DFT results

Formula & Symmetry & Case & Method & Remark & Result \\
\hline
cubic Mo3Si & #223 & Li substituting for Mo (Li_Mo) & optB86b-vdW on r2SCAN geometries & not checked against measurements & solution energy of Li relative to bulk Li and bulk Mo 1.14 eV \\
titanium boride (TiB$_2$) & P6/mmm, #191 & potassium replacing titanium, chemical potentials bounded by the elemental phases or spontaneous vacancy formation, competing compounds not considered & optB86b-vdW on r2SCAN geometries & not checked against measurements; may not be converged with the cell's size & defect formation energy of dissolved K, Ti-rich chemical potentials, bulk K reference 9.13 eV; defect formation energy of dissolved K, B-rich chemical potentials, bulk K reference 5.84 eV \\
Co atom inserted into amorphous GeSe & - & charge +3, Fermi level at mid-gap, mean over cells' lowest sites & PBEsol on r2SCAN geometries & not checked against measurements; a learned potential made the glass & dissolution energy relative to bulk Co 0.25 eV; E_sol vs. isolated Co atom -5.57 eV \\
Ta atom inserted into amorphous Ru46W28N26 & - & relaxed from the largest voids, mean over sites & r2SCAN & not checked against measurements; a learned potential made the glass; the glass settled further at some sites & dissolution energy relative to bulk Ta -0.95 eV \\
amorphous ZrSiO4 & - & one Kr atom, at one cell's lowest site, centred 1.82 Å from the nearest atom of the undisturbed glass, closest contact Kr to O 2.80 Å & PBE0-D3(BJ) on r2SCAN+rVV10 geometries & not checked against measurements; a learned potential made the glass; bonds of the glass change & ΔE_sol (free gas → dissolved state, negative if exothermic) 0.53 eV \\
W atom inserted into amorphous GeSe & - & charge +5, Fermi level at mid-gap, mean over cells' lowest sites & r2SCAN & not checked against measurements; a learned potential made the glass & dissolution energy relative to bulk W 3.43 eV; E_sol vs. isolated W atom -4.49 eV \\
an extra La atom in amorphous Si4O5N2 & - & charge +3, Fermi level at mid-gap, mean over cells' lowest sites & r2SCAN+rVV10 on r2SCAN geometries & not checked against measurements; a learned potential made the glass & dissolution energy relative to bulk La -0.31 eV; E_sol vs. isolated La atom -4.52 eV \\
IrO2 & P42/mnm & interstitial Zn & r2SCAN & not checked against measurements & dissolution energy of Zn, referenced to bulk Zn 1.81 eV \\
orthorhombic ZrSi2 & #63 & Be substituting for Si (Be_Si), the lowest of the inequivalent sites & optB86b-vdW on r2SCAN geometries & not checked against measurements & solution energy of Be relative to bulk Be and bulk Si 0.08 eV \\
HfB2 & P6/mmm & Ni on B's site, rich limits set by the pure elements or spontaneous vacancies, ignoring other compounds & RPBE on r2SCAN geometries & not checked against measurements; may not be converged with the cell's size & defect formation energy of dissolved Ni, Hf-rich chemical potentials, bulk Ni reference 0.35 eV; defect formation energy of dissolved Ni, B-rich chemical potentials, bulk Ni reference 1.82 eV \\
amorphous HfAl2O5 & - & one H2 molecule, at one cell's lowest site, centred 2.3 Å from the nearest atom of the undisturbed glass, closest contact H to O 2.27 Å & r2SCAN+rVV10 & not checked against measurements; a learned potential made the glass; for the intact gas, which may also react with the glass & ΔE_sol (free gas → dissolved state, negative if exothermic) 0.24 eV; E_sol(with ZPE) − E_sol(without ZPE) 0.18 eV \\
TaC & Fm-3m & Os on C's site, rich limits set by the pure elements or spontaneous vacancies, ignoring other compounds & PBEsol on r2SCAN geometries & not checked against measurements & defect formation energy of dissolved Os, Ta-rich chemical potentials, bulk Os reference 6.44 eV; defect formation energy of dissolved Os, C-rich chemical potentials, bulk Os reference 6.87 eV \\
TaN & P-6m2 & Zn on Ta's site & r2SCAN & not checked against measurements & solution energy of Zn relative to bulk Zn and bulk Ta 4.25 eV \\
trigonal Ta2C & #164 & B interstitial defect (B_i), most stable site, B taken from B2H6 with release of H2 & RPBE on rescaled r2SCAN geometries & not checked against measurements & heat of solution without zero-point correction 0.25 eV; ZPE-corrected solution energy (ZPE from r2SCAN) -0.05 eV \\
a-GeSe2 & - & one Ne atom, at one cell's lowest site, centred 3.58 Å from the nearest atom of the undisturbed glass, closest contact Ne to Se 3.58 Å & PBE0-D3(BJ) on r2SCAN+rVV10 geometries & not checked against measurements; a learned potential made the glass & ΔE_sol (free gas → dissolved state, negative if exothermic) -0.08 eV \\
cubic AlSc & #221 & Mo substituting for Sc (Mo_Sc) & r2SCAN & not checked against measurements & solution energy of Mo relative to bulk Mo and bulk Sc 1.74 eV \\
Mo2C & Pbcn & interstitial O, most stable site, O taken from O2 gas & RPBE on rescaled r2SCAN geometries & not checked against measurements; the lowest interstitial has a host atom off its site, which may take a high barrier to reach; in the undisturbed crystal it would dissolve less, bind to vacancies more strongly and perhaps move faster & heat of solution without zero-point correction 0.14 eV; ZPE-corrected solution energy (ZPE from r2SCAN) 0.21 eV \\
extra Ag atom in amorphous SiO2 with one OH group per six Si & - & charge +2, Fermi level at mid-gap, mean over cells' lowest sites & PBEsol on r2SCAN geometries & not checked against measurements; the glass is a bond-switching model; an electronic state is unsure & dissolution energy relative to bulk Ag 5.27 eV; E_sol vs. isolated Ag atom 2.18 eV \\
an extra Ir atom in amorphous La2Si2O7 & - & charge -1, Fermi level at mid-gap, mean over cells' lowest sites & DD-PBE0 on r2SCAN geometries & not checked against measurements; a learned potential made the glass & E_sol vs. isolated Ir atom -2.04 eV \\
tetragonal Nb4N3 & #139 & Cl interstitial defect (Cl_i), most stable site, Cl next to 6 Nb and 12 N, Cl taken from HCl with release of H2 & PBEsol on rescaled r2SCAN geometries & not checked against measurements & heat of solution without zero-point correction 3.45 eV; ZPE-corrected solution energy (ZPE from r2SCAN) 3.46 eV \\
hexagonal Pd2Si & #189 & Ag substituting for Pd (Ag_Pd), the lowest of the inequivalent sites & optB86b-vdW on r2SCAN geometries & not checked against measurements & solution energy of Ag relative to bulk Ag and bulk Pd 0.96 eV \\
Au atom inserted into amorphous HfSiO4 & - & charge 0, mean over cells' lowest sites & r2SCAN+rVV10 on r2SCAN geometries & not checked against measurements; a learned potential made the glass & dissolution energy relative to bulk Au 2.40 eV; E_sol vs. isolated Au atom -1.42 eV \\
K atom inserted into amorphous Al3O3N & - & charge +1, Fermi level at mid-gap, mean over cells' lowest sites & r2SCAN & not checked against measurements; a learned potential made the glass; the glass settled further in some cells & dissolution energy relative to bulk K -0.13 eV; E_sol vs. isolated K atom -0.98 eV \\
hexagonal NbB2 & #191 & O interstitial defect (O_i), most stable site, O next to 2 B, O taken from O2 gas & PBEsol on rescaled r2SCAN geometries & not checked against measurements; the real crystal is probably full of vacancies, unlike this ideal one & heat of solution without zero-point correction 1.84 eV; ZPE-corrected solution energy (ZPE from r2SCAN) 1.92 eV \\